First-principles data

crystal & system & theory & remark & result \\
\hline
H_i in a-In-Ga-Zn-O (In:Ga:Zn = 4:1:1) & Fermi level at the conduction band minimum, against ½H2 & r2SCAN & a learned potential made the glass; not checked against measurements & sample-to-sample standard deviation of E$_{form}$ at the most favourable site, charge state +1 0.18 eV; s.d. across samples of the lowest-energy-site defect formation energy (charge state -1, hydride-only data for charge state -1) 0.19 eV \\
aqueous cleavage of the Si-Si bond of SiH-Si under the dimer of a nine-atom cage cut from Si(100) and capped with H (a cluster model of silicon) by HF & 3 further explicit waters, etchant at 1 mol/L, an alternative to the lowest path found, direct path with no adduct & PBE0-D3(BJ)/SMD//B3LYP-D4 & this method missed its lab check & activation free energy at 25 °C (largest rise from the reactants or any earlier minimum) 124.7 kJ/mol \\
the reaction SiF3* → SiF2* + F* on Rh(111) & - & harmonic transition-state theory on optB88-vdW//rev-vdW-DF2 & the same calculation in rev-vdW-DF2 missed its lab check on barriers & log₁₀ of the forward rate constant k$_{f}$ (s⁻¹) at 200 °C -1.8; log₁₀ of the forward rate constant k$_{f}$ (s⁻¹) at 300 °C 0.8; log₁₀ of the forward rate constant k$_{f}$ (s⁻¹) at 400 °C 2.6; log10 k$_{b}$ (s⁻¹ per site, unit coverages) at 300 °C 9.7 \\
cubic SiC (3C, F-43m) with 3.12% of the silicon atoms replaced by antimony (1.5×10²¹ cm⁻³) & periodic array of neutral dopants, at the undoped r2SCAN lattice, no spin-orbit coupling & TASK on r2SCAN geometries & not checked against measurements & doped-to-undoped band velocity ratio at the Fermi surface, corrected for supercell band folding 1; Fermi-surface spectral weight of the unfolded band 99 %; antimony admixture in the band at the Fermi energy 8.2 %; fraction of the band on the replaced host atom prior to doping, at the Fermi surface 2.3 % \\
HfF4(100) & reaction Hf(Me2amd)* + F* + H(Me2amd)(g) → Hf(Me2amd)2* + HF(g) (Me2amd = N,N'-dimethylacetamidinate) at a top Hf atom (originally bonded to 6 F), 1.52 nm² cell & HSE06-D3(BJ)//r2SCAN+rVV10 & not checked against measurements; a state may be metastable & reaction energy of the ligand uptake step 0.30 eV \\
wurtzite Ga$_{0.75}$Sc$_{0.25}$N alloyed with Lu at 12.5% of the cation sites & stress-free, one quasi-random Ga30Sc12Lu6N48 cell, single domain & HSE06 & not checked against measurements & elastic stiffness C$_{11}$ 272 GPa; elastic stiffness C$_{12}$ 139 GPa; elastic stiffness C$_{13}$ 122 GPa; elastic stiffness C$_{33}$ 202 GPa; elastic stiffness C$_{44}$ 81 GPa \\
Ti(NMe2)4 adsorbed on β-Si3N4(0001) with 6.0 NH2 and 6.0 NH per nm² & coverage 0.67 per nm², intact & r2SCAN+rVV10 & not checked against measurements & E$_{ad}$ (negative values indicate attraction to the surface) -0.88 eV \\
non-crystalline TiO$_{2}$ with 4.1 surface OH groups per square nanometer & MoCl5 adsorbed on a full inhibitor layer of acetic acid (bound by AcOH + OH* → C2H3O2* + H2O; 4.1 per nm²), 1.46 nm² cell & r2SCAN+rVV10 & one patch of a glass that a learned potential made & closest approach of the molecule's Mo to any inhibitor O atom 2.15 Å; elevation of the precursor's Mo above the highest non-hydrogen atom of the undisturbed layer 1.6 Å; net Bader charge of the adsorbed molecule -0.11 e \\
gas-phase EI fragmentation ZnCl(OSiH$_{3}$) + e⁻ → [SiH$_{3}$O]⁺ (rearrangement ion) + ZnCl + 2e⁻ & - & CCSD(T)//ωB97X-D3(BJ) & not checked against measurements & thermodynamic threshold energy at 0 K 10.77 eV \\
perovskite SrHfO3 & (110) film at +2% biaxial strain, space group Pnma, pseudocubic axes a ≤ b, single domain at 0 K and fixed strain & r2SCAN+rVV10 with PBEsol's Born charges and ε∞ & not checked against measurements & min. principal dielectric constant (static) 26.6; intermediate principal component of the diagonalized static dielectric tensor 31.1; largest principal static dielectric constant 37.8 \\
CH3CH(CH2)NC(CH3)NC(CH2)CH2 adsorbed on Cu(111) & - & rev-vdW-DF2 & - & d(C_ads–Cu_surf), shortest 2.04 Å; d(N_ads–Cu_surf), shortest 1.95 Å; longest C–C bond in the adsorbed species 1.53 Å; longest C-N bond length in the adsorbate 1.47 Å \\
polar orthorhombic (Pca21) ZrO$_{2}$ with Y on 6.25% of the cation sites and Ta on 6.25% of the cation sites & (001) film at +2% biaxial strain, one quasi-random Zr28Y2Ta2O64 cell, lowest unconstrained path found for polarization reversal in 32 formula units & HSE06 on r2SCAN+rVV10 geometries & - & computed bandgap energy (at the transition state) 5.44 eV \\